Computed values

| crystal | space group | system | functional | remark | result |
|---|---|---|---|---|---|
| MgAl2O4 | Fd-3m | spinel structure, in shear on (111) along [11-2], other stresses relaxed | r2SCAN | - | strain normal to the shear plane at 21% shear strain -0.4 %; strain normal to the shear plane at 24.5% shear strain -0.6 %; strain normal to the shear plane at 28% shear strain -0.7 %; strain normal to the shear plane at 31.5% shear strain -0.8 % |
| a single Ni adatom at an A step (with a square microfacet) of Cu(111) | - | - | transition-state theory on PBEsol with r²SCAN+rVV10's prefactor | the same calculation in r2SCAN+rVV10 missed its lab check on barriers | single-path rate of adatom descent at the step via the hopping mechanism at 25 °C 0.0050 s⁻¹; single-path rate of adatom descent at the step via the hopping mechanism at 100 °C 4.4 s⁻¹; single-path rate of adatom descent at the step via the hopping mechanism at 250 °C 10000 s⁻¹; single-path rate of adatom descent at the step via the hopping mechanism at 400 °C 750000 s⁻¹ |